DFT results

According to HSEsol, a neutral Hf-site vacancy in HfTa3C4 (space group I4/mmm, #139) (supercell of 32 atoms) has an electronic DOS in a window of about ±0.4 eV centered on the Fermi energy of 0.198 states/eV per atom.
According to rev-vdW-DF2, Sn substituting for In in InGaAl2Sb4 (space group P-42m) (1 in 6) (remark: doubtful: the cell isn't fully relaxed) has an electronic DOS in a window of about ±0.4 eV centered on the Fermi energy of 0.433 states/eV per atom.
At the HSE06 level, a Cr-on-Si substitution in A15 Nb3Si (space group Pm-3n, #223) (1 of 8 replaced) shows an electronic DOS in a window of about ±0.4 eV centered on the Fermi energy of 0.768 states/eV per atom.
According to HSE06, a neutral C interstitial in Hf2Pd9Bi (space group P4/mmm) (24-atom cell) has an electronic DOS in a window of about ±0.4 eV centered on the Fermi energy of 0.338 states/eV per atom.
According to r2SCAN, a neutral S-site vacancy (site 5 of 5) in Mo3ReS5Se3 (space group Cm, #8) (supercell of 24 atoms) has an electronic DOS in a window of about ±0.4 eV centered on the Fermi energy of 0.358 states/eV per atom.
At the OFR2 level, a Cl-on-B substitution in La3Pt9ZnB2 (space group P-3m1, #164) (1 of 4 replaced) shows an electronic DOS in a window of about ±0.4 eV centered on the Fermi energy of 0.268 states/eV per atom.
According to r2SCAN, Hf3Nb2Mo3C4 (space group P3m1, #156) has an electronic DOS in a window of about ±0.4 eV centered on the Fermi energy of 0.675 states/eV per atom.
According to HSE06, a neutral Mo-on-Rh antisite in HfZrMoRh (space group P4mm) (32-atom cell) has an electronic DOS in a window of about ±0.4 eV centered on the Fermi energy of 0.676 states/eV per atom.
At the HSE06 level, a neutral Mo-site vacancy (site 3 of 3) in V2W5Mo5 (space group C2/m, #12) (supercell of 36 atoms) shows an electronic DOS in a window of about ±0.4 eV centered on the Fermi energy of 0.432 states/eV per atom.
At the HSE06 level, a P-on-C substitution in TaMo3C2N2 (space group P-6m2, #187) (1 of 8 replaced) shows an electronic DOS in a window of about ±0.4 eV centered on the Fermi energy of 0.172 states/eV per atom.
At the r2SCAN+SOC level, an Al-on-Si substitution (next to 1 Ir, 4 Ni and 4 Pd) in IrPdNi2Si2 (space group P4mm, #99) (1 of 8 replaced) shows an electronic DOS in a window of about ±0.4 eV centered on the Fermi energy of 0.443 states/eV per atom.
According to optB88-vdW, MoReSn2S8 (space group P1, #1) has an electronic DOS in a window of about ±0.4 eV centered on the Fermi energy of 0.334 states/eV per atom.
According to HSE06, a Te-on-Sb substitution in Cu3SbS4 (space group Pmn2_1, #31) (1 of 4 replaced) has an electronic DOS in a window of about ±0.4 eV centered on the Fermi energy of 0.253 states/eV per atom.
At the r2SCAN level, a C-on-N substitution (site 3 of 6) in ZrTiN2 (space group P4mm, #99) (1 of 24 replaced) shows an electronic DOS in a window of about ±0.4 eV centered on the Fermi energy of 0.388 states/eV per atom.
According to MS-B86bl, a neutral Y self-interstitial in Y3Zn11 (space group C2/m, #12) (supercell of 28 atoms) has an electronic DOS in a window of about ±0.4 eV centered on the Fermi energy of 0.403 states/eV per atom.
At the PBEsol level, a Cd-on-Ca substitution in SrCaRh2Ge2 (space group P4mm, #99) (1 of 4 replaced) shows an electronic DOS in a window of about ±0.4 eV centered on the Fermi energy of 0.518 states/eV per atom.
According to HSE06, Ta4W3Mo (space group Pmmm, #47) has an electronic DOS in a window of about ±0.4 eV centered on the Fermi energy of 0.654 states/eV per atom.
According to HSE06, a Mg-on-Zn substitution (next to 4 Ru and 8 Zn) in RuAg2Zn5 (space group C2/m, #12) (1 of 20 replaced) (remark: doubtful: the average over energy may be far from the value at the Fermi level itself, and can even change the other way) has an electronic DOS in a window of about ±0.4 eV centered on the Fermi energy of 0.291 states/eV per atom.
At the HSE06 level, Zn substituting for In in Sc4InC2S (space group P-6m2) (1 in 4) shows an electronic DOS in a window of about ±0.4 eV centered on the Fermi energy of 0.209 states/eV per atom.
At the SOGGA level, Li substituting for Mo in MoP2 (space group Cmc21) (1 in 12) shows an electronic DOS in a window of about ±0.4 eV centered on the Fermi energy of 0.200 states/eV per atom.
According to AM05, a Ga-on-Sn substitution in SrMg2SnSi (space group I4mm, #107) (1 of 5 replaced) has an electronic DOS in a window of about ±0.4 eV centered on the Fermi energy of 0.362 states/eV per atom.
According to vdW-DF-cx, BaCaLaN2 (space group P2/m, #10) has an electronic DOS in a window of about ±0.4 eV centered on the Fermi energy of 0.282 states/eV per atom.
At the HISS level, a neutral Ni-site vacancy (site 4 of 4) in TiMoNi4Si9 (space group Cm, #8) (supercell of 45 atoms) shows an electronic DOS in a window of about ±0.4 eV centered on the Fermi energy of 0.291 states/eV per atom.
At the r2SCAN+SOC level, BaPtZn3 (space group I4mm, #107) shows an electronic DOS in a window of about ±0.4 eV centered on the Fermi energy of 0.486 states/eV per atom.
At the HSE06 level, a Fe-on-Co substitution in TaIrCo4 (space group F-43m, #216) (1 of 16 replaced) (remark: doubtful: the cells may be in different spin or electronic states, so their differences needn't come from the stated change) shows an electronic DOS in a window of about ±0.4 eV centered on the Fermi energy of 0.310 states/eV per atom and a degree of spin polarisation around E_F of -51.65 %.
According to LDA, Ca6NiAs2 (space group P-62m, #189) has an electronic DOS in a window of about ±0.4 eV centered on the Fermi energy of 0.555 states/eV per atom.
According to HSE03, Ti2RhNiSb2 (space group R3m, #160) has an electronic DOS in a window of about ±0.4 eV centered on the Fermi energy of 0.554 states/eV per atom.
According to PBEsol, Au substituting for Cu (site 2 of 2) in Cu3Sn (space group I4/mmm) (1 in 24) has an electronic DOS in a window of about ±0.4 eV centered on the Fermi energy of 0.282 states/eV per atom.
According to HSE06, an O-on-F substitution (site 1 of 2) in WHg2TlF6 (space group Immm, #71) (1 of 18 replaced) has an electronic DOS in a window of about ±0.4 eV centered on the Fermi energy of 0.242 states/eV per atom.
According to HSE06, a neutral Hf antisite on the Sc site in Sc2HfZn6 (space group P6/mmm, #191) (supercell of 27 atoms) has an electronic DOS in a window of about ±0.4 eV centered on the Fermi energy of 0.506 states/eV per atom.
According to HSE06, a neutral Ga vacancy in Hf2Pd2Cu2InGa (space group P-4m2) (32-atom cell) has an electronic DOS in a window of about ±0.4 eV centered on the Fermi energy of 0.312 states/eV per atom.
According to OFR2, YCo4Sn6 (space group I-42m, #121) has an electronic DOS in a window of about ±0.4 eV centered on the Fermi energy of 0.573 states/eV per atom.